Simulation summary

Task: estimate the rev-vdW-DF2 result for the tin cadmium sulfide SnCdS2 (P4mm).
Answer: ρ 5.030 g/cm3, average nearest-neighbor distance ⟨dNN⟩ 2.644 Å, a-axis lattice constant 5.030 Å, length of lattice vector c 3.852 Å and average distance from the Cd site to its 4 nearest neighbors 2.585 Å

Q: What does rev-vdW-DF2 give for HfSi4CGe4 (R3m)?
A: The ρ is 5.063 g/cm3, the average nearest-neighbor distance ⟨dNN⟩ is 2.265 Å, the a-axis lattice constant is 3.722 Å, the length of lattice vector c is 48.67 Å and the avg. 1NN shell distance (Hf site) is 2.067 Å.

Task: estimate the DFT (LDA) result for VMo2CrN4 (P-3m1).
Answer: ρ 8.174 g/cm3, average nearest-neighbor distance ⟨dNN⟩ 2.070 Å, a-axis lattice constant 2.779 Å, length of lattice vector c 10.65 Å and average distance from the V site to its 6 nearest neighbors 2.072 Å

Task: estimate the DFT-PBEsol result for the lead lanthanum copper oxide PbLa2Cu2O6 (I4/mmm).
Answer: ρ 8.024 g/cm3, average nearest-neighbor distance ⟨dNN⟩ 2.123 Å, a-axis lattice constant 3.823 Å, length of lattice vector c 20.05 Å and average distance from the Pb site to its 8 nearest neighbors 2.661 Å